{"compound": "La8NiSn2", "space_group": "C2/m", "method": "DFT-r2SCAN", "ε_2 at 3 eV excluding the intraband (Drude) term": 14, "ε_2 at 5 eV excluding the intraband (Drude) term": 5.5}